We ran r2SCAN on Ag3OsI2F6 (C2/m) and found that its net magnetic moment is 0.00 μB/atom.